compound & symmetry & case & theory & remark & result \\
\hline
TaPd2Al & Cmmm & - & HSE06 & - & average volume per atom 15 Å^3/atom \\
rhombohedral Cs1 Ir1 Te2 & R3̄m & +2.25% [0001] uniaxial strain & r²SCAN+D3(BJ)-ATM & without LO-TO splitting & maximum zone-center phonon frequency (no LO-TO splitting) 175 cm^-1 \\
hexagonal C2 Mo1 V1 & P6₃/mmc & - & SCAN & - & density of states N(E) averaged over approximately EF ± 0.2 eV 0.715 states/eV per atom \\
trigonal Be1 Cd3 S2 Te2 & P3m1 & at 6 gigapascals & PBEsol & doubtful: the gap is so narrow that the bands may be crossed or inverted & computed Eg^dir 0.067 eV \\
triclinic ordered NI₀.₅Br₀.₅Cl & P1̄ & - & HSE06+D3(BJ) & doubtful: the cell may not be fully relaxed & maximum phonon frequency at Γ (simulation cell) 2467 cm^-1 \\
2H delafossite silver aluminium oxide & - & - & LDA (VWN) & - & computed Eg^dir 2.515 eV \\
HfLiZn & P-6m2 & - & PET-OMat-S (machine-learned potential) & without LO-TO splitting & maximum zone-center phonon frequency (no LO-TO splitting) 413 cm^-1 \\
trigonal Au2 Cu1 Pt3 & P3̄m1 & - & r2SCAN & without LO-TO splitting & maximum zone-center phonon frequency (no LO-TO splitting) 240 cm^-1 \\